Computed values

r²SCAN+rVV10//rev-vdW-DF2 predicts that the decomposition of surface-bound CCHO to surface-bound CCO and hydrogen adatom on Mo(111) (remark: not checked against measurements) has a reaction energy at infinite separation of the adsorbed species of -0.35 eV.
r²SCAN+rVV10 gives the reaction Ru(tmm)(CO)3 → Ru(tmm)(CO)2* + CO (Ru(tmm)(CO)3 = tricarbonyl(trimethylenemethane)ruthenium) at a full inhibitor layer of acetylacetone (enol) (bound by Hacac + OH* → C5H7O2* + H2O; 2.8 per nm²), less one molecule per cell, on wurtzite CoO(0001) with 5.7 bridging OH per nm² (a model of cobalt's native oxide) (1.40 nm² cell) (remark: not checked against measurements) an E(adsorbed products) − E(separated reactants) of 0.57 eV and a ΔE, separated reactants → separated products of 0.79 eV.
rev-vdW-DF2 gives the reaction CHF2* → CF2* + H* on Rh(111) (remark: not checked against measurements) a reaction energy at infinite separation of the adsorbed species of -0.39 eV.
r²SCAN+rVV10 gives the etch step (*N)2(*NH)SiF + SF4(g) → (*N)2SiF2 + *NH(SF3) (SF4 breaking the Si-N back bond (to *NH)) on β-Si3N4(0001) with 6.0 NH2 and 6.0 NH per nm² (1.50 nm² cell) (remark: not checked against measurements) a reaction energy relative to the separated reactants of 3.10 eV.
rev-vdW-DF2//r²SCAN+rVV10 gives the reaction [C4H9O3P]H* + MoO2Cl2 → [C4H9O3P]MoO2Cl* + HCl at a full inhibitor layer of butylphosphonic acid (bound by BuPO3H2 + OH* → PC4H10O3* + H2O; 3.3 per nm²) on amorphous HfO2 with 6.7 OH per nm² (1.19 nm² cell) (remark: not checked against measurements; one patch of a glass that a learned potential made; the separated products may be too high) a ΔE, separated reactants → separated products of 0.14 eV.
rev-vdW-DF2//r²SCAN+rVV10 predicts that the reaction AlEt3 → AlEt2* + Et* (AlEt3 = triethylaluminium) at a full inhibitor layer of (dimethylamino)trimethylsilane (bound by SiMe3(NMe2) → SiC5H14N* + ½ H2; 1.9 per nm²), less one molecule per cell, on Ru(0001) (clean surface) (1.57 nm² cell) (remark: not checked against measurements; other bonds change too) has an E(adsorbed products) − E(separated reactants) of -2.28 eV.
rev-vdW-DF2 predicts that the reaction CH2CNH(a) → CH2CN(a) + H(a) on IrSi(011), Si termination, b < a < c axis convention (remark: not checked against measurements) has a reaction energy at infinite separation of the adsorbed species of 0.43 eV.
ωB97M-V//r²SCAN+rVV10 predicts that the reaction OH* + aniline → NHPh* + H2O (surface group's replacement) on hydroxylated monoclinic ZrO2(-111) with 4.5 bridging OH/nm² (1.33 nm² cell) (remark: not checked against measurements; the product isn't quite the equation's) has an energy of reaction between isolated reactants and isolated products of -0.02 eV, a reaction energy from separated reactants to adsorbed products, before desorption of -1.24 eV and a product desorption energy of 1.22 eV.